YScTi2V2Ir4 in C222 was studied in WC (remark: doubtful: it includes the strain energy of another functional's geometry), where its mixing energy relative to YTiVIr$_2$ and ScTiVIr$_2$ in the I$\bar{4}$m2 structure equals 2.647 meV/atom.